| Formula | System | Method | Remark | Quadrupole coupling constant C_Q of ¹¹⁵In [MHz] | Quadrupolar asymmetry |
|---|---|---|---|---|---|
| amorphous InGaZnO4 quenched at 3 K/ps | In atom (with a share of the trapped electrons; neighbours O at 2.18, 2.19, 2.30, 2.30 and 2.32 Å; nearest metal Ga at 3.15 Å; 3.68 Å from the defect) at interstitial H (charge -1; as a hydroxyl; nearest metals Ga at 2.4 Å, In at 2.5 Å, In at 2.8 Å, In at 3.2 Å and Zn at 3.3 Å) | HSE06 on r2SCAN geometries | such values missed their lab check, which had only other elements; a learned potential made the glass; it may ionize in a larger cell; metals trap two of the electrons, and in HSE06 such forms are almost never as stable as charge +1; includes a lasting rearrangement of the glass | 112 | 0.25 |